{"formula": "NaH₂BS₃O₁₂", "sg": "P1", "xc": "HSE06", "theoretical smallest valence-to-conduction band separation at the same k-point [eV]": 8.38}
{"formula": "CsGaTi2O6", "sg": "Immm", "xc": "r2SCAN+rVV10", "theoretical smallest valence-to-conduction band separation at the same k-point [eV]": 3.50}
{"formula": "AlSb₂Te₂Br₅", "sg": "P1̄", "xc": "r2SCAN+D4", "mass density [g/cc]": 4.23, "decomposition energy (negative if stable) [meV atom⁻¹]": 43}
{"formula": "La₄CuO₇", "sg": "C2/m", "xc": "r2SCAN", "formation enthalpy [eV atom⁻¹]": -3.22}
{"formula": "ZnFe3O6", "sg": "R3", "xc": "r2SCAN+U", "cell volume per atom [Å³ per atom]": 10.0}
{"formula": "V₃As₂O₉", "sg": "P4bm", "xc": "r2SCAN+U+rVV10", "formation enthalpy [eV atom⁻¹]": -2.05}
{"formula": "RbLuHfO4", "sg": "Pmc21", "xc": "HSEsol", "net magnetization [μ_B/atom]": 0.00}
{"formula": "Rb2Y2SnSe5", "sg": "P21/m", "xc": "HSE06", "theoretical smallest valence-to-conduction band separation at the same k-point [eV]": 1.65}
{"formula": "vacancy-ordered double perovskite Rb₂PdCl₆", "xc": "PBE", "net magnetization [μ_B/atom]": 0.00}
{"formula": "K₂FeI₄", "sg": "P2₁/m", "xc": "r2SCAN+rVV10", "theoretical smallest valence-to-conduction band separation at the same k-point [eV]": 0.92}
{"formula": "Ba₂CrF₆", "sg": "Cmce", "xc": "r2SCAN+U", "remark": "the magnetic order is undecided", "max. atomic moment [Bohr magnetons]": 3.06, "μ_0M_s [T]": 0.33, "lowest energy among non-FM spin configurations, referenced to FM [meV per magnetic atom]": 0.0}
{"formula": "NiPtAl", "sg": "P-3m1", "xc": "PBE", "net magnetization [μ_B/atom]": 0.00}